Simulation summary

At the r2SCAN level, orthorhombic MoSrON2 (space group No. 26) shows a distance to the next valence band of 0.00 eV. At the r2SCAN level, half-Heusler PbPdZr (space group No. 216) shows a nearest neighbours (Pd–Pb) of 2.79 Å and a nearest neighbours (Zr–Pd) of 2.79 Å. According to r²SCAN+rVV10, monoclinic PbBaGeS4 (space group No. 11) has an electrons per atom (filled shells, Ba 5p) of 6.0, a band centre from the valence band top (filled shells, Ba 5p) of -12.08 eV, an electrons per atom (filled shells, Pb 6s) of 2.0, a band centre from the valence band top (filled shells, Pb 6s) of -6.44 eV, an electrons per atom (filled shells, Pb 6p) of 1.4 and an electrons per atom (filled shells, Ge 4s) of 1.2. According to r2SCAN, VFe4Zn (space group F-43m) has an electrons per atom (filled shells, V 3d) of 3.9, a band centre from the Fermi level (filled shells, V 3d) of -2.06 eV, an electrons per atom (filled shells, Fe 3d) of 6.8, a band centre from the Fermi level (filled shells, Fe 3d) of -2.64 eV, an electrons per atom (filled shells, Zn 3d) of 10 and a band centre from the Fermi level (filled shells, Zn 3d) of -7.36 eV.